First-principles data

## Ga2O3 in the amorphous phase, Ga atom (neighbours O at 1.78, 1.86, 1.87 and 1.89 Å; nearest metal Ga at 3.14 Å; 6.7 Å from the defect) at an O vacancy holding one H (charge 0; as H on metal; the missing O was bonded to 3 Ga; nearest metals Ga at 1.7 Å, Ga at 1.8 Å, Ga at 2.4 Å, Ga at 3.0 Å and Ga at 3.2 Å)
r²SCAN results
remark: not checked against measurements; a learned potential made the glass; this method's Ga and In couplings were 30 to 70% too small in two measured radicals; the isotropic part lacks core polarization; this form is never the stable one in HSE06
isotropic component of the ⁶⁹Ga hyperfine coupling tensor: 34.9 MHz
⁶⁹Ga principal hyperfine coupling (smallest in magnitude): 31.3 MHz
principal value of A(⁶⁹Ga) with the second-largest magnitude: 31.9 MHz
⁶⁹Ga HFC tensor principal value of greatest magnitude: 41.7 MHz

## InGaZnO4 in the amorphous phase, Ga atom (neighbours O at 1.81, 1.84, 1.86 and 1.91 Å; nearest metal Zn at 3.10 Å; 2.97 Å from the defect) at interstitial H (charge 0; as H on metal; nearest metals Zn at 1.6 Å, In at 2.0 Å, Zn at 2.5 Å, Zn at 2.7 Å and Ga at 3.0 Å)
r²SCAN results
remark: a learned potential made the glass; the structure isn't a minimum in HSE06; this method's Ga and In couplings were 30 to 70% too small in two measured radicals; the isotropic part lacks core polarization; this form is never the stable one in HSE06
isotropic component of the ⁶⁹Ga hyperfine coupling tensor: -24.2 MHz
⁶⁹Ga principal hyperfine coupling (smallest in magnitude): -23.3 MHz
principal value of A(⁶⁹Ga) with the second-largest magnitude: -24.4 MHz
⁶⁹Ga HFC tensor principal value of greatest magnitude: -25.0 MHz

## amorphous Ga-Zn oxide (Ga:Zn = 5:1), Ga atom (neighbours O at 1.87, 1.93, 1.97 and 2.01 Å; nearest metal Ga at 2.96 Å; 1.94 Å from the defect) with the most spin in its sphere at an O vacancy (charge +1; the missing O was bonded to 3 Ga; nearest metals Ga at 1.9 Å, Ga at 2.1 Å, Ga at 2.2 Å, Zn at 2.9 Å and Ga at 3.0 Å)
HSE06 on r2SCAN geometries results
remark: not checked against measurements; a learned potential made the glass; it may ionize in a larger cell; this method's Ga and In couplings were 30 to 70% too small in two measured radicals; the isotropic part lacks core polarization; this form is never the stable one in HSE06
isotropic component of the ⁶⁹Ga hyperfine coupling tensor: 1896 MHz
⁶⁹Ga principal hyperfine coupling (smallest in magnitude): 1858 MHz
principal value of A(⁶⁹Ga) with the second-largest magnitude: 1859 MHz
⁶⁹Ga HFC tensor principal value of greatest magnitude: 1971 MHz

## amorphous In-Ga-Zn-O (In:Ga:Zn = 4:2:3), Ga atom (neighbours O at 1.82, 1.84 and 1.86 Å; nearest metal Zn at 2.81 Å; 1.65 Å from the defect) with the most spin in its sphere at an O vacancy (charge +1; the missing O was bonded to 1 In, 1 Ga and 1 Zn; nearest metals Ga at 1.7 Å, In at 2.0 Å, Zn at 2.3 Å, In at 3.2 Å and Zn at 3.4 Å)
LAK on r2SCAN geometries results
remark: not checked against measurements; a learned potential made the glass; the isotropic part lacks core polarization; this form is never the stable one in HSE06
isotropic component of the ⁶⁹Ga hyperfine coupling tensor: 1121 MHz
⁶⁹Ga principal hyperfine coupling (smallest in magnitude): 1055 MHz
principal value of A(⁶⁹Ga) with the second-largest magnitude: 1058 MHz
⁶⁹Ga HFC tensor principal value of greatest magnitude: 1251 MHz

## amorphous In-Ga oxide (In:Ga = 1:1), Ga atom (neighbours O at 1.87, 1.88, 1.97 and 2.16 Å; nearest metal Ga at 2.64 Å; 1.68 Å from the defect) with the most spin in its sphere at an O vacancy (charge +1; the missing O was bonded to 1 In and 2 Ga; nearest metals Ga at 1.7 Å, Ga at 2.0 Å, In at 2.3 Å, In at 3.5 Å and In at 3.5 Å)
r²SCAN results
remark: not checked against measurements; a learned potential made the glass; this method's Ga and In couplings were 30 to 70% too small in two measured radicals; the isotropic part lacks core polarization; this form is never the stable one in HSE06
isotropic component of the ⁶⁹Ga hyperfine coupling tensor: 1425 MHz
⁶⁹Ga principal hyperfine coupling (smallest in magnitude): 1376 MHz
principal value of A(⁶⁹Ga) with the second-largest magnitude: 1377 MHz
⁶⁹Ga HFC tensor principal value of greatest magnitude: 1523 MHz

## amorphous In-Ga-Zn-O (In:Ga:Zn = 3:2:1), Ga atom (neighbours O at 1.82, 1.82 and 1.87 Å; nearest metal In at 3.20 Å; 1.78 Å from the defect) with the most spin in its sphere at an O vacancy (charge +1; the missing O was bonded to 1 In and 2 Ga; nearest metals Ga at 1.8 Å, Ga at 2.1 Å, In at 2.6 Å, Ga at 3.3 Å and Zn at 3.6 Å)
r²SCAN results
remark: not checked against measurements; a learned potential made the glass; it may ionize in a larger cell; this method's Ga and In couplings were 30 to 70% too small in two measured radicals; the isotropic part lacks core polarization; this form is never the stable one in HSE06
isotropic component of the ⁶⁹Ga hyperfine coupling tensor: 1629 MHz
⁶⁹Ga principal hyperfine coupling (smallest in magnitude): 1571 MHz
principal value of A(⁶⁹Ga) with the second-largest magnitude: 1571 MHz
⁶⁹Ga HFC tensor principal value of greatest magnitude: 1746 MHz

## amorphous In-Ga-Zn-O (In:Ga:Zn = 1:3:2), Ga atom (neighbours O at 1.81, 1.88 and 1.90 Å; nearest metal Zn at 2.92 Å; 1.73 Å from the defect) with the most spin in its sphere at an O vacancy (charge +1; the missing O was bonded to 2 Ga and 1 Zn; nearest metals Ga at 1.7 Å, Ga at 1.8 Å, Zn at 2.0 Å, Ga at 2.7 Å and Zn at 3.4 Å)
r²SCAN results
remark: not checked against measurements; a learned potential made the glass; this method's Ga and In couplings were 30 to 70% too small in two measured radicals; the isotropic part lacks core polarization; this form is never the stable one in HSE06
isotropic component of the ⁶⁹Ga hyperfine coupling tensor: 1627 MHz
⁶⁹Ga principal hyperfine coupling (smallest in magnitude): 1557 MHz
principal value of A(⁶⁹Ga) with the second-largest magnitude: 1560 MHz
⁶⁹Ga HFC tensor principal value of greatest magnitude: 1763 MHz

## amorphous In-Ga-Zn oxide (In:Ga:Zn = 1:3:6), Ga atom (neighbours O at 1.79, 1.84, 1.88 and 1.90 Å; nearest metal Zn at 2.75 Å; 6.15 Å from the defect) at an O vacancy holding one H (charge 0; as H on metal; the missing O was bonded to 1 Ga and 3 Zn; nearest metals Ga at 1.8 Å, Zn at 1.9 Å, Zn at 2.2 Å, Zn at 2.7 Å and Zn at 3.3 Å)
HSE06 on r2SCAN geometries results
remark: not checked against measurements; a learned potential made the glass; this method's Ga and In couplings were 30 to 70% too small in two measured radicals; the isotropic part lacks core polarization; this form is never the stable one in HSE06
isotropic component of the ⁶⁹Ga hyperfine coupling tensor: 48.6 MHz
⁶⁹Ga principal hyperfine coupling (smallest in magnitude): 45.8 MHz
principal value of A(⁶⁹Ga) with the second-largest magnitude: 46.3 MHz
⁶⁹Ga HFC tensor principal value of greatest magnitude: 53.8 MHz